Calculated properties

formula & case & theory & Cl-Si distance in the transition state (breaking bond) [Å] & magnitude of the transition state's imaginary frequency (rigid slab) [cm-1] & net Bader charge on the adsorbate in the transition state [e] & zero-point correction to the forward barrier [eV] \\
\hline
the reaction SiCl2* → SiCl* + Cl* on Si-terminated CoSi2(111) precovered with 16.1 Si per nm² & 1.12 nm² cell & rev-vdW-DF2 & 2.58 & 122 & -0.46 & -0.02 \\